compound & space group & system & theory & remark & result \\
\hline
Cu$_{3}$In$_{3}$Sb$_{2}$ & Pmm2 & - & MACE-MPA-0 (machine-learned potential) & without LO-TO splitting & highest optical phonon frequency at Γ 183 cm-1 \\
ordered Ba$_{0.5}$Sr$_{0.5}$TiO$_{3}$ & P4mm & -1.2% uniaxial strain along [100] & r²SCAN+D3(BJ) & - & lowest optical phonon frequency at Γ (imaginary shown as negative) -100.2 cm-1 \\
ordered Cd$_{0.5}$Zn$_{0.5}$Te & P$\bar{4}$m2 & - & revTPSS & - & computed lowest direct bandgap 1.083 eV \\
Na4TaO4 & I4/m & - & DFT (PBE) & - & enthalpy of formation -1.84 eV per atom \\
delta-AuSn & P63/mmc & +2% uniaxial strain along [11-20] & PET-MAD-S 1.6 (machine-learned potential) & without LO-TO splitting & highest optical phonon frequency at Γ 160 cm-1 \\
ordered Ba$_{0.5}$Ca$_{0.5}$HfO$_{3}$ & P4/mmm & - & DFT (PBEsol) & - & computed lowest direct bandgap 3.814 eV \\
RbCuTiN$_{2}$ & P$\bar{4}$m2 & - & DFT (PBE) & - & hole conductivity effective mass (directional harmonic mean) 1.470 mₑ \\
SnPtS4 & P2/m & - & PBE+D3(BJ) & - & mass density 6.095 g/cm^3; ⟨d$_{NN}$⟩ 2.430 Å; cell length a 5.300 Å; cell length b 3.632 Å; cell parameter along the c axis 6.257 Å; β angle of the conventional unit cell 90.77 degrees \\